First-principles data

compound	space group	system	method	remark	result	experiment
Ta$_3$Co$_2$B$_3$Te	C2/m	-	r2SCAN+rVV10	-	E$_{form}$ -0.53 eV per atom	-
FeBe$_4$Al	F-43m	spin-unpolarized	r²SCAN	-	theoretical density 3.73 g/cc; cohesion energy 4.07 eV per atom; N(E$_F$) 0.61 per eV per atom	-
Cs$_2$LiLaI$_6$	Fm-3m	-	PBE	-	theoretical density 4.16 g/cc; decomposition energy (negative if stable) 14 meV per atom; cohesion energy 3.02 eV per atom	Cs2LiLaI6 (elpasolite, Fm-3m): density = 4.3 g/cm³ (approximate value, Ce-doped)
MnO	Cmc21	-	r2SCAN+U	-	magnetic moment per atom 0.00 μB per atom	-
kesterite Ag$_2$ZnSnTe$_4$	-	-	HSE06	-	computed energy band gap 0.88 eV	-
Be$_3$SiB$_2$	P-4m2	-	r²SCAN	-	computed smallest direct gap 0.63 eV	-
MnSiO4	C2/m	-	r2SCAN+U	-	K$_0$ 165 GPa	-
AcRhO3	Pnma	-	HSE06	-	computed energy band gap 1.91 eV	-
EuYBi	I4/mmm	-	r2SCAN+rVV10	-	volume per atom 32.7 Å³/atom	-
MgAl$_2$ZrN$_4$	R3m	-	r²SCAN	-	theoretical density 4.24 g/cc; decomposition energy (negative if stable) 63 meV per atom; cohesion energy 5.78 eV per atom	-
NaCl-type ruthenium monohydride	-	-	PBE	-	E$_{form}$ 0.13 eV per atom	-
InAlP$_2$	I-42d	-	r2SCAN+rVV10	-	computed volume deformation potential a$_V$ of the bandgap 1.49 eV; pressure coefficient of the energy gap (dE_g/dp) -18.4 meV per GPa; computed dE_g^dir/d ln V 1.49 eV	-
CsNiO$_2$	Cmcm	-	r²SCAN	-	site magnetic moment (max.) 0.59 μB; saturation magnetization 0.14 T; magnitude of the spin polarisation P at the Fermi energy 100 %; energy change from FM to the most stable non-FM ordering 0.0 meV per magnetic atom	-
Lu$_2$MgSe$_4$	Cmmm	-	r²SCAN	-	modulus of rigidity 42 GPa; Young's modulus 102 GPa	-
HoTl	P4/mmm	-	PBE	-	E$_{form}$ -0.32 eV per atom	-
stranskiite (CuZn$_2$(AsO$_4$)$_2$)	-	-	r²SCAN	-	E$_{form}$ -1.40 eV per atom	-
NaBiTi$_2$O$_6$ (sodium bismuth titanate)	Fm-3m	-	r²SCAN	-	magnetic moment per atom 0.00 μB per atom	-
WMoF$_6$	Fm-3m	-	r²SCAN	-	volume per atom 17.1 Å³/atom	-
URhSn	P-62m	-	r²SCAN	the magnetic order is undecided	magnetic moment per atom 0.00 μB per atom	-
LuAlSe$_3$	Pnma	gap: HSE06, wavelength: 589, thickness: 500	r2SCAN+rVV10 with independent particles and HSE06's gap, where absorption reaches 1 per μm	0.35 eV above the gap	photon energy at which the absorption coefficient reaches 1 μm⁻¹ 3.10 eV	-
Co$_5$O$_4$(AsO$_4$)$_2$	P-1	-	r2SCAN+U	-	E$_{form}$ -1.24 eV per atom	-
Cs$_2$PtBi$_2$	Cmcm	-	PBE	-	theoretical density 6.71 g/cc; cohesion energy 2.78 eV per atom	-
Ti3Pt4	R-3	-	PBE	-	E$_{form}$ -0.89 eV per atom	-
MnSe (manganese selenide)	P-43m	-	HSE06	-	computed energy band gap 2.67 eV	MnSe (NaCl type, Fm-3m): band gap = 2.5 eV